Within r2SCAN+rVV10, wurtzite Zn₀.₆₇Mg₀.₃₃O doped with Sn (2.08% of cation sites), charge-compensated by cation vacancies (2.08% of cation sites) (fully relaxed Zn₃₀Mg₁₆SnO₄₈ supercell, one special quasi-random structure) is found to have a Q_Bader(Zn), mean of 1.28 e, a Q_Bader(Mg), mean of 1.74 e, a Q_Bader(Sn), mean of 2.43 e and a Q_Bader(O), mean of -1.43 e.
Within r2SCAN+rVV10, wurtzite ZnO with Na on 16.7% of the cation sites and Ga on 16.7% of the cation sites (stress-free, one quasi-random Zn32Na8Ga8O48 cell) is found to have a Q_Bader(Zn), mean of 1.28 e, a Q_Bader(Na), mean of 0.86 e, a Q_Bader(Ga), mean of 1.90 e and a Q_Bader(O), mean of -1.31 e.